According to LDA, Sc₃In₂N₅ [C2/m] has a harmonic average of the effective mass of holes over crystal directions of 0.479 m₀.
According to HSE06, LiCa₃MgB₃N₆ [R-3m] has a theoretical E_gap of 3.21 eV.
At the LDA level, CaTi2SnO6 [Fm-3m] (remark: doubtful) shows a harmonic average of the effective mass of holes over crystal directions of 0.656 m₀.
According to PET-OMat-S (machine-learned potential), LaInGe [P-6m2] has a cell volume per atom of 26.7 Å^3/atom.
According to PBEsol, rutile VO₂ [P4₂/mnm] has a net magnetic moment μ of 0.33 μ_B/atom.
At the PBEsol level, a two-dimensional structure of WMo₃O₁₂ (remark: doubtful) shows an electron affinity (EA) of 7.99 eV.
At the PBE level, InGa2N3 [I-4m2] shows a harmonic average of the effective mass of holes over crystal directions of 0.230 m₀.
According to PET-OMat-S (machine-learned potential), Cs3AuTe [P63/mmc] (at 1 GPa) has a cell volume per atom of 57.1 Å^3/atom.
According to PBE, FeCo₂Ni [Cmmm] (-1.5% biaxial strain in the (001) plane, other dimensions held) has a net magnetic moment μ of 1.60 μ_B/atom.
At the PBE level, YCoNi₄ [Cmmm] shows a theoretical E_gap of 0.00 eV.
At the rev-vdW-DF2 level, BaO [Pbcm] (on the lattice of PbO) shows an average distance from each atom to its closest neighbor of 2.444 Å and an avg. NN distance at the Ba site (4 neighbors) of 2.541 Å.
According to PBE, a sheet of In4Se3S (remark: doubtful) has an electron affinity (EA) of 4.53 eV.
At the r2SCAN level, Zr₃SiO₈ [P2/m] shows a harmonic average of the effective mass of holes over crystal directions of 2.123 m₀.
According to PBE, Fe7Ni [Im-3m] (-1.5% uniaxial strain along [110]) has an electronic DOS in a window of about ±0.2 eV centered on the Fermi energy of 0.996 states/eV per atom, a spin polarization near the Fermi level of -22.02 %, a maximum site-projected spin moment of 2.526 μ_B, an energy relative to the unstrained structure of 1.641 meV per atom and a uniaxial normal stress (compression negative) of -2.963 GPa.
At the PW91 level, rock-salt PbSe (-0.8% biaxial strain in the (001) plane) shows an electron band mass of 0.12 m₀. Experimentally, unstrained PbSe (NaCl type, Fm-3m) has an electron mass of 0.3 m_e (300 K, density-of-states).
At the LDA level, NaCuI₂ [R-3m] shows a harmonic average of the effective mass of holes over crystal directions of 0.879 m₀.